MgSc2Ir [P4/mmm], (110) surface plane, 13.2 Å thin film
functional: HSE06
E_vac − E_F: 3.58 eV